SiC (P3m1) by GGA-PBEsol -> energy relative to the P63mc structure 1.02 meV/atom